Simulation summary

| compound | symmetry | method | result |
|---|---|---|---|
| C10H8N12O2Zn2 | C2/c | r2SCAN+rVV10 | energy separation between the two highest valence bands 0.16 eV |
| Ba3CaY3Te8 | R-3m | r2SCAN+rVV10 | average QTAIM atomic volume of Ba 29.2 Å^3; average QTAIM atomic volume of Ca 14.9 Å^3; average QTAIM atomic volume of Y 16.9 Å^3; average QTAIM atomic volume of Te 49.6 Å^3 |